Computed values

Calculations on hexagonal TaNbV3Ge in P6_3mc, No. 186 with r²SCAN yield a modulus of rigidity of 69 GPa and a tensile modulus of 185 GPa.

With GGA-PBEsol, we obtain for cubic CaPtGe in P2_13, No. 198 a modulus of rigidity of 11 GPa and a tensile modulus of 33 GPa.

Calculations on HfW2N4 in Pmc21 with r²SCAN yield a modulus of rigidity of 96 GPa and a tensile modulus of 258 GPa.

With GGA-PBEsol, we obtain for Tb3PS2 in Immm a modulus of rigidity of 59 GPa and a tensile modulus of 148 GPa.

Calculations on orthorhombic Hf2TiPt3Zn3 in Pnma, No. 62 with r²SCAN yield a modulus of rigidity of 19 GPa and a tensile modulus of 55 GPa.

With r2SCAN+D4, we obtain for tetragonal hafnium silicon telluride (HfSiTe) in P4/nmm, No. 129 a modulus of rigidity of 39 GPa and a tensile modulus of 93 GPa.

With r2SCAN+U, we obtain for triclinic Cs5CuNi2Al2O10 in P1, No. 1 a modulus of rigidity of 13 GPa and a tensile modulus of 34 GPa.

With r2SCAN+rVV10, we obtain for Cs2CdGeSe4 in Pca21 a modulus of rigidity of 10 GPa and a tensile modulus of 27 GPa.

With r²SCAN, we obtain for TlBaAg2Cu2Se4 in Cmm2 a modulus of rigidity of 16 GPa and a tensile modulus of 44 GPa.

With r2SCAN+U, we obtain for Nd2WO6 in C2/c a modulus of rigidity of 53 GPa and a tensile modulus of 138 GPa.

Calculations on Tl2Ba2Bi2Mg11F34 in P-1 with r²SCAN yield a modulus of rigidity of 34 GPa and a tensile modulus of 86 GPa.

Calculations on monoclinic IrSi3As3 in P2_1, No. 4 with r²SCAN yield a modulus of rigidity of 78.9 GPa and a tensile modulus of 193 GPa.

Calculations on SmBiV2W2O12 in P21 with r2SCAN+U yield a modulus of rigidity of 85 GPa and a tensile modulus of 217 GPa.

Calculations on orthorhombic CoSbTe in Pca2_1, No. 29 with r²SCAN yield a modulus of rigidity of 78 GPa and a tensile modulus of 186 GPa.

With r2SCAN+rVV10, we obtain for cubic PtSbSe in P2_13, No. 198 a modulus of rigidity of 43 GPa and a tensile modulus of 114 GPa.

With r²SCAN, we obtain for monoclinic Ta2CoNi4 in C2/m, No. 12 a modulus of rigidity of 91 GPa and a tensile modulus of 241 GPa.